DFT results

formula & space group & system & theory & result \\
\hline
Lu3Fe7Co2 & R-3m & (11-26) surface & r2SCAN & E_surf 1.9 J m-2 \\
strontium nickel fluoride (SrNiF4) & Cmc21 & - & r2SCAN+U & position of the strongest IR band 252 cm^-1; integrated molar absorption coefficient of the strongest IR line 219 km/mol per formula unit; summed intensity of all IR-active modes per unit volume 15.79 km/mol per Å³; ratio of strongest-line to total infrared intensity (I_max/I_tot) 17 %; frequency of the highest optical mode at q = 0 neglecting LO–TO splitting 508 cm^-1 \\